Calculations on SrBe2PAs [I4mm] with PET-OMAD-S (machine-learned potential) (remark: doubtful) yield a Tr(κ_L)/3 at room temperature of 3.667 W m⁻¹ K⁻¹, an in-plane (⊥ c) lattice thermal conductivity at room temperature of 4.583 W m⁻¹ K⁻¹, a phonon thermal conductivity along the c-axis at room temperature of 1.835 W m⁻¹ K⁻¹ and an orientation-averaged phonon thermal conductivity at room temperature for isotopically pure material of 3.671 W m⁻¹ K⁻¹.
With PET-OMat-S+D3(BJ) (machine-learned potential), we obtain for Zn₃SSe₂ [Cmc2₁, orthorhombic] a Tr(κ_L)/3 at room temperature of 12.88 W m⁻¹ K⁻¹ and an orientation-averaged phonon thermal conductivity at room temperature for isotopically pure material of 13.45 W m⁻¹ K⁻¹.